Calculated properties

DFT-LDA gives SnSiO4 (Cmmm) (-3% biaxial strain in the (001) plane, other dimensions held) a calculated Eg of 3.33 eV.

PBE+D3(BJ) gives rutile SnO2 (P42/mnm) (-0.8% uniaxial strain along [001]) a calculated Eg of 0.90 eV. In the lab, SnO2 (P42/mnm) shows a band gap of 3.7 eV (n-type).

DFT (PBE) gives matlockite-type SrFCl (P4/nmm) a calculated Eg of 5.90 eV.

DFT (PBE) predicts that ZnCdGa₄O₈ (F4̄3m) (P = 5 GPa) has a calculated Eg of 2.24 eV.